Q: What does r2SCAN+rVV10 give for the reaction [C5H14NSi]* + HfCpCl3 → Cl* + [C5H14NSi]Hf(C5H5)Cl2* (HfCpCl3 = trichloro(cyclopentadienyl)hafnium) at a full inhibitor layer of (dimethylamino)trimethylsilane (bound by SiMe3(NMe2) → SiC5H14N* + ½ H2; 1.9 per nm²) on bare Ru(0001) (1.57 nm² cell) (remark: an unconfirmed saddle)?
A: The net Bader charge of the reacting Ru atom at the TS is 0.04 e, the net Bader charge of the reacting N atom at the TS is -1.45 e, the net Bader charge of the reacting Hf atom at the TS is 2.31 e and the net Bader charge of the reacting Cl atom at the TS is -0.65 e.